At the DD-r²SCANH level, C2H8IN (C2/m) (at p = 3 GPa) shows a calculated lowest direct band-gap energy E_dir of 7.287 eV.
At the HSE06 level, MgIn2SnN4 (Pmm2) shows a calculated lowest direct band-gap energy E_dir of 1.398 eV.
According to HSE06, AlGa3Ge4O14 (P1) has a calculated lowest direct band-gap energy E_dir of 4.897 eV.
According to HSE06, CaB4O7 (Cmcm) (+2.4% biaxial strain in the (001) plane) has a calculated lowest direct band-gap energy E_dir of 8.695 eV.
According to PBEsol, Sr3HfMn2O9 (P-3m1) has a calculated lowest direct band-gap energy E_dir of 1.681 eV.
At the HSE06 level, LuZrNO2 (I212121) (at p = 8 GPa) shows a calculated lowest direct band-gap energy E_dir of 4.053 eV.
According to r²SCAN+D3(BJ), MgAuCl3 (R-3) has a calculated lowest direct band-gap energy E_dir of 2.749 eV.
According to DD-PBE0, Ca2PtO4 (Cmmm) (at p = 6 GPa) has a calculated lowest direct band-gap energy E_dir of 4.059 eV.
According to r²SCAN, InGa2B2P5 (R3m) has a calculated lowest direct band-gap energy E_dir of 0.389 eV.
According to r²SCAN0, GaB4As3PSb (P1) (at p = 3 GPa) has a calculated lowest direct band-gap energy E_dir of 3.195 eV.
At the HSE06 level, K5HBr4 (R-3m) shows a calculated lowest direct band-gap energy E_dir of 4.703 eV.
According to HSE06, Mg2ZnAs2 (Ibam) (ε_[001] = -1.5%, uniaxial) has a calculated lowest direct band-gap energy E_dir of 0.582 eV.
At the HSE03 level, NaS (Cmce) shows a calculated lowest direct band-gap energy E_dir of 2.746 eV.
According to mTASK, ordered In0.5Al0.5Se (I-42d) has a calculated lowest direct band-gap energy E_dir of 3.095 eV.
At the MN15-L level, C4H8N2O4 (C2/m) (at p = 2 GPa) shows a calculated lowest direct band-gap energy E_dir of 3.572 eV.
According to HSE06, FeSbTe (P21/c) has a calculated lowest direct band-gap energy E_dir of 1.080 eV.
At the r²SCAN+D3(BJ) level, C3H9ClSi (P21/m) (at 4 GPa) shows a calculated lowest direct band-gap energy E_dir of 6.720 eV.
At the rev-vdW-DF2 level, Al4SnSiTe2 (I-4) (+2% biaxial strain in the (001) plane, other dimensions held) shows a calculated lowest direct band-gap energy E_dir of 0.961 eV.
According to M05-2X, Hg2Pb2SSe3 (P3m1) has a calculated lowest direct band-gap energy E_dir of 3.279 eV.
According to HSE06, Rb2TiClBr5 (I4mm) has a calculated lowest direct band-gap energy E_dir of 2.765 eV.
At the TASK level, C3HClTe3 (P21/c) (at p = 6 GPa) shows a calculated lowest direct band-gap energy E_dir of 1.066 eV.
According to MS0, barium hexafluorostannate (BaSnF6) (Fm-3m) has a calculated lowest direct band-gap energy E_dir of 6.613 eV.
According to LDA (VWN), TiZr2S5Se (Cm) (-2.25% biaxial strain in the (001) plane, other dimensions held) (remark: doubtful: the gap is so narrow that the bands may be crossed or inverted) has a calculated lowest direct band-gap energy E_dir of 0.387 eV.
At the HSE06 level, Al3PO7 (R3m) shows a calculated lowest direct band-gap energy E_dir of 7.529 eV and an orientationally averaged effective hole mass (harmonic average) of 2.663 m₀.